Calculated properties

With DFT (r2SCAN), we obtain for one F atom captured by the Ta monovacancy in tantalum disilicide in P6_222, hexagonal (remark: not checked against measurements) a log₁₀ cv for 50% F trapping at 100 °C (cv in vacancies per host atom) of -33.2, a log₁₀ cv for 50% F trapping at 400 °C (cv in vacancies per host atom) of -18.8 and a log₁₀ cv for 50% F trapping at 800 °C (cv in vacancies per host atom) of -12.1.
With r2SCAN ΔSCF, we obtain for a fluorine–indium defect pair (F_O–In_Hf) in monoclinic hafnia in P2_1/c, monoclinic (charge 0, on the O site with 3 Hf at 2.04 to 2.14 Å, atom: Hf with 6 O at 2.05 to 2.19 Å and 1 F at 2.15 Å, 2.1 Å from the defect) (remark: such values missed their lab check, which had only other elements; the frozen core may make Hf's shifts 10 to 20% too large) a Hf 4f core-level shift relative to the perfect crystal of 0.32 eV, an initial-state Hf 4f binding-energy shift with respect to the pristine crystal of 0.29 eV and a final-state relaxation contribution to the Hf 4f BE shift from the perfect-lattice value of 0.03 eV.
With r2SCAN + transition-state theory, we obtain for H_i in a-In-Zn-O (In:Zn = 1:1) (162-atom sample no. 2) (remark: a learned potential made the glass; the activation energy is too high, to judge by measurements) a diffusion activation energy of the defect (charge state +1, 100–400 °C) of 1.03 eV and a log10 D0 (cm²/s), q = +1, 100–400 °C of -2.6.
Calculations on Ta(CH3OH)(CH3O)2N/ε-TaN(10-11) (N-terminated surface) with rev-vdW-DF2 yield a net QTAIM charge on the adsorbate of -0.28 e, a work function shift on adsorption at 1 adsorbate per 1.12 nm² of -0.99 eV and a top harmonic vibrational frequency of the adsorbed species of 3045 cm⁻¹.
Calculations on Cl_i in a-In-Zn-O (In:Zn = 1:3) (at a site where it rests at charge -1 as a chloride ion, with Cl bonded to Zn at 2.42 Å, Zn at 2.48 Å, Zn at 2.49 Å, Zn at 2.65 Å, Fermi level at the conduction band minimum, against ½Cl2) with HSE06 (relaxed in HSE06) (remark: a learned potential made the glass; not checked against measurements; one site in one model) yield a formation energy in charge state -1 of -0.14 eV.
Calculations on the reaction of the silicon oxynitride model cluster SiF3-OSi(NH2)3 with HF and H3O⁺ in water to break the Si–O bond (3 further explicit waters, etchant at 1 mol/L, its parts already together, associative path) with PBE0-D3(BJ)/SMD//B3LYP-D4 (remark: this method missed its lab check) yield a ΔG‡ of TS4 measured from the separated reactants at 25 °C (Si–O scission and H transfer) of -25.5 kJ/mol and a Gibbs free energy of the product complex relative to the separated reactants at 25 °C of -55.7 kJ/mol.
Calculations on the band of the N-H stretch of weakly hydrogen-bonded NH bonded to two Si (mixed with the antisymmetric N-H stretch of NH2 bonded to Hf and Si; one mode per cell) at the reacting site after the step N-H* + Hf(NEtMe)4 → N-Hf(NEtMe)3* + HNEtMe on β-Si3N4(0001) with 6.0 NH2 and 6.0 NH per nm² (1.5 nm² cell) with r2SCAN+rVV10 (remark: such values missed their lab check in r2SCAN+rVV10; the product may have lower forms) yield a harmonic vibrational wavenumber ν̃ of 3519 cm⁻¹ and a harmonic freq. (deuterated, H → D) of 2573 cm⁻¹.
Calculations on palladium on a zirconium site at an I2-type (0001) stacking fault in zirconium in P6_3/mmc, hexagonal with RPBE on r2SCAN geometries (remark: not checked against measurements) yield a segregation energy at the site closest to the fault plane (negative = bound) of -0.002 eV and a ΔE_seg (most favorable site near the fault, negative = segregation favored) of -0.157 eV.
With HSE06 on r2SCAN geometries, we obtain for an O atom (bonded to 1 In, 1 Ga and 1 Zn; 3.05 Å from the defect) at an O vacancy (charge 0; the missing O was bonded to 1 In, 2 Ga and 1 Zn; nearest metals Zn at 1.5 Å, Ga at 1.7 Å, Ga at 2.3 Å, In at 2.4 Å and Ga at 3.7 Å) in reduced-density amorphous InGaZnO4 (ρ = 5.53 g cm⁻³) (remark: such values missed their lab check; a learned potential made the glass) a ¹⁷O NMR quadrupolar coupling parameter C_Q of 4.36 MHz.
Calculations on zinc blende Al0.67Sc0.33N with Be on 4.17% of the cation sites and O on 4.17% of the anion sites (stress-free, one quasi-random Al30Sc16Be2N46O2 cell) with HSE06 on r2SCAN+rVV10 geometries (remark: this method missed its lab check) yield a calculated band gap (counting any defect levels) of 4.01 eV.
Calculations on the loss of one F atom from adsorbed MoO2F to the Mo(110) surface, leaving MoO2* and F*, at a carbon precoverage of 7.1 atoms per nm² (1.12 nm² cell) with harmonic transition-state theory on rev-vdW-DF2 (remark: this method missed its lab check on clean surfaces' barriers; the surface itself rearranges; the layer rearranges into a higher form than its reference, and a lower one may exist; the layer has a lower arrangement that the search missed; the barrier may be too high, as the path starts above the reactants' lowest state; the search may have missed a lower arrangement of the layer; may include a further rebuilding of the surface; DFT didn't follow the whole path) yield a lg(k_rev/s⁻¹) at 300 °C, site-normalised, unit coverages of -0.4.
Calculations on N_O in amorphous In-Ga oxide (In:Ga = 2:1) (at an O site originally bonded to Ga at 1.85 Å, Ga at 1.87 Å, In at 2.30 Å, Fermi level at the conduction band minimum, against ½N2 and ½O2) with DFT (r2SCAN) (remark: a learned potential made the glass; not checked against measurements, and a related check on crystals missed; one site in one model; may include the glass's own relaxation) yield a formation energy in charge state +1 of 4.98 eV and a formation energy in charge state -1 of 4.41 eV.
With transition-state theory on optB88-vdW//r2SCAN+rVV10, we obtain for H2O adsorbed on a full inhibitor layer of acetic acid (bound by AcOH + OH* → C2H3O2* + H2O; 4.5 per nm²) on m-ZrO2(-111) hydroxylated with 4.5 bridging OH nm⁻² (1.33 nm² cell) (remark: r2SCAN+rVV10 missed its lab check on layers' densities and losses) an Arrhenius desorption activation energy of the intact molecule at 250 °C of 1.05 eV, a 150 °C rate constant for desorption as the intact molecule, as log10(k/s⁻¹) of 3.9, a 250 °C rate constant for desorption as the intact molecule, as log10(k/s⁻¹) of 6.3, a 350 °C rate constant for desorption as the intact molecule, as log10(k/s⁻¹) of 7.9 and a 450 °C rate constant for desorption as the intact molecule, as log10(k/s⁻¹) of 9.1.
Calculations on the gallium self-interstitial (Ga_i) in zincblende gallium phosphide in F-43m, cubic (charge +2, spin 1/2, about Td symmetry, nucleus: P with 4 Ga at 2.35 to 2.36 Å, 9.74 Å from the atom with the most spin, mean of 12 alike) with PBEsol on HSE06 geometries (remark: the isotropic part lacks core polarization; in a test radical the isotropic part was over 25% off the all-electron value) yield a ³¹P isotropic hyperfine interaction a_iso of 6.17 MHz and an anisotropic part of the ³¹P hyperfine tensor, (A∥ − a_iso)/2 of 0.97 MHz.
With HSE06 on r2SCAN geometries, we obtain for an O atom (bonded to 3 Zn; 2.73 Å from the defect) at an O vacancy holding two H (charge +2; as one H on metal and a hydroxyl; the missing O was bonded to 1 Ga and 3 Zn; nearest metals Ga at 1.9 Å, Zn at 1.9 Å, Zn at 2.1 Å, Zn at 2.8 Å and Zn at 3.3 Å) in a-Ga-Zn-O (cation ratio Ga:Zn = 1:2) (remark: such values missed their lab check; a learned potential made the glass) a ¹⁷O NMR quadrupolar coupling parameter C_Q of 5.04 MHz.
With optB88-vdW//r2SCAN+rVV10, we obtain for the reaction Ru(chd)(CO)3 → Ru(chd)(CO)3* (between the inhibitors; Ru(chd)(CO)3 = tricarbonyl(1,3-cyclohexadiene)ruthenium) at a full inhibitor layer of 3-hexyne (bound by hexyne → C6H9* + ½ H2; 3.2 per nm²), less one molecule per cell, on bare Ru(0001) (1.57 nm² cell) (remark: not checked against measurements; the inhibitors move aside, over an unknown barrier; the top may be a constrained point on the way into the layer) a TS energy relative to separated reactants of -0.02 eV and an activation barrier from the adsorbed state of 0.69 eV.